Computed values

Task: estimate the r²SCAN result for Ca8AgAu2 [Cm].
Answer: nearest neighbours (Ca–Au) 3.00 Å and nearest neighbours (Ca–Ag) 3.18 Å